## Ag2CdIn2 (C2/m, monoclinic)
r2SCAN results
interband part of Im ε(ω) at a photon energy of 0.5 eV: 44
interband part of Im ε(ω) at a photon energy of 0.75 eV: 29
interband part of Im ε(ω) at a photon energy of 1 eV: 28
interband part of Im ε(ω) at a photon energy of 1.25 eV: 37
interband part of Im ε(ω) at a photon energy of 1.5 eV: 44
interband part of Im ε(ω) at a photon energy of 2 eV: 34

## AgCd2GaSe4 (Cm, monoclinic)
r2SCAN+rVV10 results
bulk elastic modulus: 51 GPa

## CaMgNi3B (P6/mmm, hexagonal)
r2SCAN results
modulus of elasticity in shear: 53.7 GPa
Young's modulus of elasticity: 137 GPa
Poisson coefficient: 0.28
volumetric mass density: 5.05 g/cm^3
B: 103 GPa
universal elastic anisotropy (A_U): 0.50

## B8O (P21/m)
r2SCAN shifted to the HSE06 gap results
principal refractive index at 589 nm (28° from a): 2.56
refractive index at 31° from [001] at a wavelength of 589 nm: 2.57
refractive index n_b at 589 nm: 2.58

## Y10Mn13C18 (I-43m, cubic)
r2SCAN results
remark: metallic, and in good metals electrons carry most of the heat
B/G: 1.44
longitudinal wave velocity: 6.89 km/s
transverse speed of sound: 4.13 km/s
average speed of sound: 4.57 km/s
θ_Debye: 582 K
minimum lattice thermal conductivity: 1.5 W/m·K

## Sn6TaOF15 (Cc)
r2SCAN + SOC results
hole-band spin splitting: 2 meV
energy separation of the spin-split conduction bands: 31 meV
conduction band spin splitting parameter α_c: 0.11 eV Å

## C15H16O2 (P2_1, monoclinic)
r2SCAN+rVV10 shifted to the HSE06 gap results
long-wavelength index of refraction: 1.68
ε_∞: 2.81
index of refraction at 589 nm: 1.69
static electronic birefringence: 0.038
birefringence at 589 nm: 0.041
Abbe no.: 60

## Zn5Ga3 (I-4m2, tetragonal)
r2SCAN results
formation energy per atom: 0.1 eV per atom

## ordered YSb0.2As0.8 (I4/m, tetragonal)
r2SCAN+rVV10 results
Y 4d projected DOS at the Fermi level (states/eV per Y atom): 0.095
Sb 5s projected DOS at the Fermi level (states/eV per Sb atom): 0.00
Sb 5p projected DOS at the Fermi level (states/eV per Sb atom): 0.10
As 4s projected DOS at the Fermi level (states/eV per As atom): 0.00
As 4p projected DOS at the Fermi level (states/eV per As atom): 0.071

## KLiGa2Br8 (R-3)
r2SCAN+rVV10 results
splitting of the top two valence bands: 0.00 eV

## ZrV2Te6 (C2/m, monoclinic)
r2SCAN+rVV10 results
bulk elastic modulus: 31 GPa

## Zr2MoGe6 (C222, orthorhombic)
r2SCAN results
V/N: 17 Å³/atom